Q: What does r2SCAN give for pyrite-type GeN2 (Pa-3, cubic)?
A: The density is 6.53 g/cm³, the energy above competing phases is 325 meV/atom and the cohesive energy is 4.29 eV/atom.

Q: What does r2SCAN give for Nb2MnBa3O9 (P-3m1, trigonal)?
A: The density is 6.29 g/cm³, the energy above competing phases is -46 meV/atom and the cohesive energy is 6.26 eV/atom.
In experiments on it, the density is 6.337 g/cm³ (perovskite, theoretical density from lattice constants).